Compound & Space group & Method & Bulk modulus [GPa] \\
\hline
Ta$_{2}$BC & Cmcm, No. 63 & DFT-PBEsol & 304 \\
Ni$_{3}$CoBa$_{2}$Si$_{4}$ & P$\bar{4}$m2, No. 115 & DFT-PBEsol & 66 \\
Hf$_{3}$N & R$\bar{3}$m, No. 166 & DFT-r2SCAN & 157 \\
Ge31As12 & R32 & DFT-r2SCAN & 47 \\
GaCdLiS$_{3}$ & Pnnm, No. 58 & r2SCAN+rVV10 & 36 \\
SnAg$_{2}$Se$_{3}$ & Cc, No. 9 & DFT-r2SCAN & 30 \\
Zr$_{11}$N$_{15}$ & C2/m, No. 12 & DFT-r2SCAN & 188 \\
AcSb & Fm-3m & r2SCAN+rVV10 & 54 \\
SnZrNi$_{2}$ & P6$_{3}$/mmc, No. 194 & DFT-r2SCAN & 158 \\
Al$_{2}$CaS$_{4}$ & P$\bar{3}$m1, No. 164 & r2SCAN+rVV10 & 41 \\
AlSc$_{8}$ & Cmcm, No. 63 & DFT-r2SCAN & 60 \\
LiSrYMg3N4 & C2/m & DFT-r2SCAN & 115 \\
SbS & P$\bar{3}$m1, No. 164 & r2SCAN+D4 & 31 \\
Sr$_{3}$B$_{2}$O$_{6}$ & R$\bar{3}$c, No. 167 & DFT-r2SCAN & 79 \\
KNa2Cu2AgP2 & P-3m1 & DFT-r2SCAN & 38 \\
Bi2SnS4 & R-3m & DFT-r2SCAN & 26 \\
W$_{7}$Cs$_{16}$O$_{29}$ & P1, No. 1 & DFT-r2SCAN & 18 \\
Cr$_{3}$GaMn$_{2}$S$_{8}$ & R$\bar{3}$m, No. 166 & DFT-r2SCAN & 88 \\
sodalite-type Al$_{6}$Ca$_{4}$O$_{13}$ & - & r2SCAN+rVV10 & 103 \\
Ti$_{3}$WP$_{6}$O$_{24}$ & R3, No. 146 & r2SCAN+U+rVV10 & 54 \\
Y2HfTa2Ge4 & P21 & DFT-r2SCAN & 134 \\
GaO & Pbca, No. 61 & DFT-r2SCAN & 83 \\
FeNiCu$_{2}$S$_{4}$ & P$\bar{4}$2m, No. 111 & DFT-r2SCAN & 86 \\
In$_{2}$Cd$_{4}$Mg$_{13}$Te$_{18}$ & Pmm2, No. 25 & DFT-r2SCAN & 35 \\